First-principles data

| Crystal | Space group | Case | Theory | Remark | Result | measured |
|---|---|---|---|---|---|---|
| SrSnC | P4/nmm | - | r2SCAN | - | V/N 23 Å^3/atom | - |
| tetragonal RhGa₂ | I4/mcm, #140 | - | PBEsol | - | Voigt–Reuss–Hill shear modulus 44.46 GPa; VRH Young's modulus 118.9 GPa; single-crystal elastic constant C11 155.2 GPa; single-crystal elastic constant C12 124.9 GPa; single-crystal elastic constant C13 74.64 GPa; single-crystal elastic constant C33 235.6 GPa | - |
| triclinic Cu₂TeI₃Br₃ | P1, #1 | - | DD-RSH-CAM | - | calculated E_gap 2.3 eV | - |
| cubic Ag₃Ga | Pm3̄m, #221 | biaxially strained by -1.6% in the (111) plane | r2SCAN | - | V/N 17 Å^3/atom | - |
| cubic La₂IrRh | Fm3̄m, #225 | - | PBEsol | - | DOS near EF (about ±0.2 eV) 0.528 states/eV per atom; Voigt–Reuss–Hill shear modulus 14.50 GPa; VRH Young's modulus 41.61 GPa; single-crystal elastic constant C11 123.8 GPa; single-crystal elastic constant C12 97.59 GPa; single-crystal elastic constant C44 15.50 GPa | - |
| orthorhombic Cd₂Mg₃S₃Se₂ | Imm2, #44 | - | PBEsol | - | calculated E_gap 1.8 eV | - |
| cubic Laves phase YIr₂ | - | - | HSE06 | - | calculated E_gap 0.0 eV | band gap 0 eV (a metal, no gap) |
| monoclinic Cu₂AlGaI₈ | C2, #5 | - | PBEsol | - | bulk elastic modulus 9 GPa | - |
| cubic VFeCoGe | F4̄3m, #216 | - | LDA | - | DOS near EF (about ±0.2 eV) 0.643 states/eV per atom; ⟨vF⟩ 1.762 10⁵ m/s; spin polarization near EF 73.43 %; maximum atom-resolved spin moment 0.976 μ_B | - |
| trigonal SnGe | P3̄m1, #164 | pressurized to 4 GPa | HSE06 | - | V/N 27 Å^3/atom | - |
| Sn2GePb5 | Pm | +4.5% biaxial strain in the (001) plane | r2SCAN | - | DOS near EF (about ±0.2 eV) 0.250 states/eV per atom; ΔE vs. the undeformed cell 29.23 meV per atom; avg. in-plane stress (+ = tension) 2.512 GPa | - |
| CsRbKBi | F-43m | - | PET-MAD-S 1.6+D3(BJ) (machine-learned potential) | without LO-TO splitting | highest phonon wavenumber at q = 0 (without LO–TO splitting) 104 cm^-1 | - |
| rhombohedral Sc₂SSe₂ | R3̄m, #166 | - | r2SCAN+D3(BJ) | - | hole effective mass (harmonic mean over directions) 0.729 m_0 | - |
| SbSeO | I4/mmm | - | rMGGAC | doubtful: the gap is so narrow that the bands may be inverted | electron effective mass m* 0.29 m_0 | - |
| monoclinic LuScTa₂O₈ | P2, #3 | - | LDA | - | E_form -3.6 eV/atom | - |
| rhombohedral MnRhF₆ | R3̄, #148 | - | PBEsol | not the ground state | single-crystal elastic constant C13 35.31 GPa; single-crystal elastic constant C33 101.7 GPa; single-crystal elastic constant C44 14.27 GPa; maximum atom-resolved spin moment 3.319 μ_B; VRH Poisson's ratio 0.346; longitudinal wave velocity of the polycrystalline aggregate 3.357 km s⁻¹ | - |